Computed values

When substitutional Zr at a top-layer Si site of the Si-terminated NiSi₂(111) surface is calculated with r2SCAN+rVV10 on rescaled rev-vdW-DF2 geometries (remark: the same calculation in rev-vdW-DF2 missed its lab check on pure metals), the formation energy of substitutional Zr on the Si site (referenced to the elemental solids) is 0.10 eV and the energy of segregation from the corresponding site 4.6 Å deep to this site (negative if favorable) is -0.33 eV.
We ran r2SCAN with HSE06 band edges on Pt on Zr's site in ZrO2 [Pca21] (remark: spin-orbit coupling matters here, and is left out; less sure for a partly filled d or f shell; the carriers may be the host's own; a charge may not be stable; the host's gap may be too narrow) and found that its (+2/+1) CTL above the VBM is 0.66 eV and its (+2/+1) CTL below the CBM is 4.84 eV.
We ran ωB97M(2)//PBE0-D3(BJ) on the gas-phase reaction Ru(PhEt)(dmbd) → Ru(dmbd) + PhEt (PhEt: ethylbenzene, dmbd: 2,3-dimethylbutadiene) (remark: not checked against measurements; far from the other functionals) and found that its bond dissociation enthalpy at 298 K is 361.7 kJ/mol.
When the reaction O-SiH(NMe2)2* + H2O → O-SiH(NMe2)(OH)* + HNMe2 (co-reactant's ligand exchange; following O-H* + SiH(NMe2)3 → O-SiH(NMe2)2* + HNMe2; the grafted Si is bonded to one O of the surface) on α-cristobalite SiO2(101) with 4.9 single silanols per nm² (1.63 nm² cell) is calculated with rev-vdW-DF2//r2SCAN+rVV10 (remark: r2SCAN+rVV10 missed its lab check on barriers; a higher saddle may lie on the way), the activation barrier relative to the adsorbed state is 0.88 eV and the apparent activation energy (TS relative to the separated reactants) is 0.17 eV.
We ran r2SCAN on a complex of the H interstitial and a C-for-O substitution in HZO [No. 7] (polar orthorhombic phase, Hf and Zr in alternate (001) planes, charge -3, at a 4-fold site of O, C1 symmetry, local vibrational mode: the 3rd highest of 4) (remark: the structure may be metastable in r2SCAN) and found that its mode frequency (harmonic) is 1069 cm⁻¹.
We ran HSE06 on r2SCAN geometries on an O atom (bonded to 2 In and 2 Zn; 3.11 Å from the defect) at interstitial H (charge +1; as a hydroxyl; nearest metals Zn at 2.4 Å, Zn at 2.5 Å, In at 2.6 Å, Ga at 2.6 Å and In at 2.7 Å) in amorphous multicomponent oxide with In, Ga and Zn cations in a mole ratio of 1:3:2 (remark: such values missed their lab check; a learned potential made the glass) and found that its ¹⁷O QCC (C_Q) is 1.92 MHz.
We ran RPBE//rev-vdW-DF2 on the bond scission of adsorbed CHCHCCH that gives CHCCHC* and H* on copper (111) (remark: not checked against measurements) and found that its ΔrE for separately adsorbed species is 1.10 eV.
When one Xe atom in organosilicate glass (SiCOH) with CH3/Si = 2/3 (Si₂₇C₁₈O₄₅H₅₄ model) (at one cell's bottleneck, centred 1.8 Å from the nearest atom of the undisturbed glass, closest contact Xe to H 2.89 Å) is calculated with transition-state theory on r2SCAN+rVV10 (remark: not checked against measurements; the glass is a bond-switching model; the top is approximate, as no saddle converged; uncertain by an order of magnitude or more; a real film may be far more permeable), the decimal logarithm of the permeability P (mol m⁻¹ s⁻¹ Pa⁻¹) of that simulation cell in the dilute-gas limit at 25 °C is -21.3, the decimal logarithm of the permeability P (mol m⁻¹ s⁻¹ Pa⁻¹) of that simulation cell in the dilute-gas limit at 200 °C is -18.6 and the decimal logarithm of the permeability P (mol m⁻¹ s⁻¹ Pa⁻¹) of that simulation cell in the dilute-gas limit at 400 °C is -17.2.
When tricarbonyl(trimethylenemethane)ruthenium adsorbed on a full inhibitor layer of trimethoxy(propyl)silane (bound by Si(nPr)(OMe)3 → SiC5H13O2* + CH2O* + ½ H2; 2.0 per nm²) on bare Mo(110) surface (1.54 nm² cell, gas at 10 Pa) is calculated with transition-state theory on r2SCAN+rVV10 (remark: not checked against measurements; with estimated vibrations), the log10 of the fractional coverage of physisorbed or chemisorbed intact molecules in equilibrium with the gas at 250 °C, not counting reactions is -7.9.
We ran transition-state theory on rev-vdW-DF2//r2SCAN+rVV10 on the reaction [C2H5O]* + Mo(PhEt)2 → [C2H5O]Mo(PhEt)* + PhEt (Mo(PhEt)2 = bis(ethylbenzene)molybdenum) at a full inhibitor layer of ethanol (bound by EtOH → C2H5O* + ½ H2; 6.7 per nm²), less one molecule per cell, on bare TiN(100) (1.78 nm² cell, gas at 10 Pa) (remark: not checked against measurements; an unconfirmed saddle; with estimated vibrations) and found that its Arrhenius activation energy at 250 °C, relative to the adsorbed state is 2.57 eV, its log10[k(250 °C)/s⁻¹] for the adsorbed precursor state reacting is -11.9, its log10 of the reverse rate constant in s⁻¹ at 250 °C is 6.5 and its log10 of the probability of reaction per gas-surface collision at 250 °C is -24.4.
When wurtzite AlN with 50% Sc on the cation sublattice, the Sc atoms occupying only every other basal plane (stress-free, Al24Sc24N48 cell) is calculated with PBEsol (remark: the same calculation in r2SCAN+rVV10 missed its lab check; functionals disagree widely), the kt^2 is 19.4 %.
We ran r2SCAN on a free-standing 1.16 nm thick (100) film of Ir [Fm-3m] (6 atomic layers, with 6.7 N atoms/nm² adsorbed in an ordered layer on the top face) (remark: not checked against measurements; the adsorbed layer is unstable against desorbing as molecules) and found that its E_ads per N atom (vs. ½ N₂, negative = exothermic, ZPE excluded) is 0.06 eV.
When the ligand transfer F* + Sn(acac)2 → acac* + SnF(acac), which hands acac to a top Zn atom (originally bonded to 4 F and 1 O) on fluorinated wurtzite ZnO(10-10) with 11.9 F/nm² (1.34 nm² cell) is calculated with RPBE//r2SCAN+rVV10 (remark: r2SCAN+rVV10 missed its lab check on barriers; a higher saddle may lie on the way; a lower path may exist; the barrier may be largely the molecule's release from another site; the product has a lower form; the saddle may be that of another motion; the surface is metastable, as it has a lower form; this method's largest rise lies between other states), the largest cumulative energy rise from any state to a later one on the reaction and desorption pathway is 1.27 eV.
When polar orthorhombic (Pca21) HfO2 with Al on 6.25% of the cation sites, Ti on 3.12% of the cation sites and compensating vacancies on 1.56% of the O sites (stress-free, one quasi-random Hf29Al2TiO63 cell, single domain, axis 1 the long one and 3 along the polarization as counted from fluorite) is calculated with LDA (remark: not checked against measurements), the piezoelectric coefficient e33 is -1.52 C m⁻², the piezoelectric coefficient e31 is -1.30 C m⁻², the piezoelectric coefficient e32 is -1.67 C m⁻², the piezoelectric coefficient e15 is -0.15 C m⁻² and the piezoelectric coefficient e24 is 0.96 C m⁻².
When the reaction Ru(acac)2* → Ru(acac)* + acac* on Ru(0001) (acac: acetylacetonate) is calculated with harmonic transition-state theory on rev-vdW-DF2 (remark: this method missed its lab check on barriers), the log₁₀ of the forward rate constant kf (s⁻¹) at 200 °C is 5.4, the log₁₀ of the forward rate constant kf (s⁻¹) at 300 °C is 6.8, the log₁₀ of the forward rate constant kf (s⁻¹) at 400 °C is 7.8 and the base-10 logarithm of the per-site reverse rate constant in s⁻¹ at 300 °C and unit coverages is 6.4.
We ran r2SCAN+rVV10 on Si dangling bond back-bonded to two N and one O near the Si₄O₅N₂/Si(001) interface (4.1 Å into the amorphous Si4O5N2 from interface 1, total charge 0, reaction: Si• + HF → Si-F + H) (remark: one path at one site in one model; not checked against measurements) and found that its Ea (forward) is 2.05 eV, its reverse energy barrier is 1.56 eV and its reaction energy, ΔE is 0.49 eV.
When the Sr₃Hf₂O₇ member of the Ruddlesden-Popper homologous series ((001) film at -2% biaxial strain, space group C2/c, the ideal Ruddlesden-Popper cell's axes a ≤ b, single domain at 0 K and fixed strain) is calculated with PBEsol (remark: not checked against measurements), the lowest eigenvalue of ε(0) is 17.3, the middle eigenvalue of the static dielectric tensor is 25.8 and the largest principal static dielectric constant is 36.6.
When the reaction N-H* + ZrCp(NMe2)3 → N-Zr(C5H5)(NMe2)2* + HNMe2 (ZrCp(NMe2)3 = (cyclopentadienyl)tris(dimethylamido)zirconium) on amorphous Si3N4 with 4.3 NH2 and 4.3 NH per nm² (1.16 nm² cell, gas at 10 Pa) is calculated with transition-state theory on optB88-vdW//r2SCAN+rVV10 (remark: r2SCAN+rVV10 missed its lab check on sticking probabilities; its edge-sharing tetrahedra may be unusually reactive; one patch of a glass that a learned potential made; the slab has a lower form), the Arrhenius activation energy at 250 °C, relative to the adsorbed state is 0.47 eV, the log10[k(250 °C)/s⁻¹] for the adsorbed precursor state reacting is 6.3, the log10 of the reverse rate constant in s⁻¹ at 250 °C is 10.1 and the log10 of the probability of reaction per gas-surface collision at 250 °C is -1.3.
We ran PBEsol on the perovskite compound SrTiO₃ ((111) film at +0.5% biaxial strain, space group Cc, pseudocubic axes a ≤ b ≤ c, single domain at 0 K and fixed strain) (remark: the same calculation in r2SCAN+rVV10 missed its lab check; functionals disagree on how polar it is; seems to include a switch that may be irreversible; the cell is polar, so this may be a frozen ferroelectric's response; its symmetry isn't settled; omits the quantum motion that keeps real SrTiO3 non-polar) and found that its through-thickness large-signal dielectric constant κ for a ±1 MV/cm field swing is 365, its out-of-plane polarization change ΔP⊥ under a field of 1 MV/cm applied in the stiffer sense is 26.82 μC/cm2 and its energy stored per unit volume at a through-thickness field of 1 MV/cm of the stiffer polarity is 4.14 J/cm³.
We ran scalar-relativistic r2SCAN on an isolated pair of neutral B and Se atoms (lowest electronic state found, spin-unrestricted) and found that its excess of α over β electrons at an interatomic distance of 0.8 Å is 1, its excess of α over β electrons at an interatomic distance of 0.9 Å is 1, its excess of α over β electrons at an interatomic distance of 1 Å is 1, its excess of α over β electrons at an interatomic distance of 1.1 Å is 1, its excess of α over β electrons at an interatomic distance of 1.2 Å is 1 and its excess of α over β electrons at an interatomic distance of 1.3 Å is 1.
We ran HSE06 on Ge on N's site in wurtzite GaN [P63mc] (net spin 0 μB at charge +5 and 1 μB at charge +4, in a metastable form at charge +5) (remark: it has rearranged away from the named sites; the same atoms are lower as another defect; one charge is never the lowest (negative U); an unsure charge correction; one charge would lose its carrier to a band; such values missed their lab check) and found that its E_rel (q = +5, from the q = +4 geometry) is 0.63 eV, its Huang–Rhys factor on the q = +5 potential energy surface, starting from the q = +4 structure is 21, its effective phonon energy at charge +5, +5/+4 configuration coordinate is 25 meV, its E_rel (q = +4, from the q = +5 geometry) is 0.68 eV, its Huang–Rhys factor on the q = +4 potential energy surface, starting from the q = +5 structure is 21 and its effective phonon energy at charge +4, +5/+4 configuration coordinate is 28 meV.
When In at the coincidence interface of Cu(111) with Ta-terminated rock-salt TaN(111) (most stable site, one solute atom per 0.72 nm², matched at 13:9 surface cells, rotated by 13.9°, TaN strained by -2.3% and -2.3%) is calculated with r2SCAN (remark: an idealized interface, with no sites tried inside the TaN; the partner has distorted), the minimum In-Cu distance from the solute is 2.62 Å, the Bader charge of the In solute is 0.39 e and the site volume of the In solute from Voronoi tessellation is 12.9 Å³.
We ran r2SCAN on a complex of the H interstitial and a Sn-for-Ga substitution in monoclinic gallium oxide (charge 0, at a 6-fold site of Ga, Cs symmetry) and found that its average distance between the defect H atom and 2 neighboring Ga atoms is 1.694 Å and its total spin moment m_spin is 0 μ_B.
We ran HSE06 on Sn-doped monoclinic HfO₂ (P21/c) with 18.8% of cation sites substituted (stress-free, one quasi-random Hf26Sn6O64 cell) (remark: not checked against measurements) and found that its calculated band gap Eg (counting any defect levels) is 5.09 eV.